Computed values

1. TiFe3CoAu [R3m]: DFT-PBEsol (remark: doubtful) volume 12 Å³/atom